First-principles data

When the hafnium titanium platinum carbide Hf3Ti2Pt3C (P63/mcm) (temperature: 1200) is calculated with PET-MAD, the mean α_L (300–1200 K) from uMLIP molecular dynamics is 10.1 ppm/°C and the axial CTE anisotropy α_max − α_min (300–1200 K, universal MLIP MD) is 21.5 ppm/°C. When the sodium tungsten molybdenum oxide NaWMoO6 (P4mm) (temperature: 1200) is calculated with PET-MAD, the mean α_L (300–1200 K) from uMLIP molecular dynamics is 8.0 ppm/°C and the axial CTE anisotropy α_max − α_min (300–1200 K, universal MLIP MD) is 2.2 ppm/°C.